amorphous InGaZnO₄ with a low mass density of 5.24 g cm⁻³, Ga atom (bonded to 4 O; 3.56 Å from the defect) at an O vacancy (charge +2; the missing O was bonded to 1 In and 3 Zn; nearest metals In at 2.2 Å, Zn at 2.3 Å, Zn at 2.4 Å, Zn at 2.5 Å and Ga at 3.6 Å) by LAK on r2SCAN geometries (remark: such values missed their lab check; a learned potential made the glass; includes a lasting rearrangement of the glass) => ⁷¹Ga quadrupolar coupling constant C_Q 17.0 MHz